V_As centre in the near-interface region of Al2O3 on cation-terminated In0.5Ga0.5As(001), in the In0.5Ga0.5As slab, 4.8 Å away from its lower cation-terminated (001) boundary with Al2O3 (interface no. 2), bonded neighbours 2 Ga and 2 In by r²SCAN (remark: one site in one model; one charge is only metastable; the defect moves or rebonds away from this site; includes a wider rearrangement of the stack; not converged with the cell's size; the same calculation in HSE06 missed its lab check) → defect transition level (-2/-3) above EV of In0.5Ga0.5As 0.78 eV